Simulation summary

clean Si0.5Ge0.5(100)-p(2×2) surface with buckled dimers, recoil ejection of Ge from the surface, kick 50° from the outward normal at a random open azimuth to the Ge atom, which has 2 Ge-Ge and 1 Ge-Si bonds to the surface and is outermost, 1.22 nm² cell at 0 K, one trajectory after a recoil of 11.74 eV | r2SCAN molecular dynamics | atomic-sphere magnetic moment of the Ge at t = 153.13 fs 0.68 μB | atomic-sphere magnetic moment of the Ge at t = 193.26 fs 0.72 μB
bare Ge(111), with adatoms and rest atoms (2×2), recoil ejection of Ge from the surface, kick along the outward normal to the Ge atom, which has 3 Ge-Ge bonds to the surface and lies 0.73 Å below the highest atom, 1.66 nm² cell at 0 K, one trajectory after a recoil of 6.187 eV | r2SCAN molecular dynamics | atomic-sphere magnetic moment of the Ge at t = 14.36 fs 0.00 μB | atomic-sphere magnetic moment of the Ge at t = 27.13 fs 0.00 μB | atomic-sphere magnetic moment of the Ge at t = 46.28 fs 0.47 μB | atomic-sphere magnetic moment of the Ge at t = 72.24 fs 0.64 μB | atomic-sphere magnetic moment of the Ge at t = 106.53 fs 0.72 μB | atomic-sphere magnetic moment of the Ge at t = 142.53 fs 0.75 μB